## GaBNP (Pmc21)
DFT-PBEsol results
volume: 11.7 Å³/atom

## CaRuO4 (I41/a), -1% biaxial strain in the (001) plane
MACE-MPA-0 (machine-learned potential) results
volume: 13.5 Å³/atom

## NiAs-type ScTe (P63/mmc)
DFT-PBEsol results
density of states within about 0.2 eV of the Fermi level: 0.800 states/eV per atom
mean Fermi velocity: 3.101 10⁵ m/s
shear modulus (Hill average): 35.72 GPa
Young's modulus (Hill average): 91.62 GPa
elastic constant C11: 97.55 GPa
elastic constant C12: 39.06 GPa

## Nb6CN5 (P-31m)
SCAN+rVV10 results
volume: 10.6 Å³/atom

## Ti6Ga2C (P4/mmm), -2% uniaxial strain along [001]
DFT-r2SCAN results
volume: 15.0 Å³/atom

## Hf3Te2 (I4/mmm)
HSE12s results
density of states within about 0.4 eV of the Fermi level: 0.384 states/eV per atom

## ordered Ba0.5Sr0.5ZnO2 (Pmn21)
DFT-r2SCAN results
density: 5.947 g/cm³
mean distance to the nearest neighbour: 2.141 Å
lattice constant a: 3.412 Å
lattice constant b: 5.882 Å
lattice constant c: 11.68 Å
mean distance from Sr to its 7 nearest neighbours: 2.661 Å

## LiGaSeS (I212121), -0.75% biaxial strain in the (001) plane
CHGNet 0.3.0 (machine-learned potential) results
remark: without LO-TO splitting
highest zone-center phonon: 307 cm-1

## ordered ZnS0.5Se0.5 (P-4m2)
MACE-MPA-0 (machine-learned potential) results
lowest optical phonon at the zone centre (negative if imaginary): 60.70 cm⁻¹

## ordered In0.5Al0.5Sb (P-4m2), -1.6% biaxial strain in the (001) plane
DD-RSH-CAM results
theoretical smallest direct gap: 1.144 eV

## Cs3La3S3Te2Se (Cm)
DFT-PBEsol results
static dielectric constant: 13.5

## half-Heusler LiMgSb (F-43m)
DFT-PBEsol results
Poisson's ratio (Hill average): 0.222
longitudinal speed of sound in a polycrystal: 4.600 km/s
transverse speed of sound in a polycrystal: 2.751 km/s
elastic Debye temperature: 314.1 K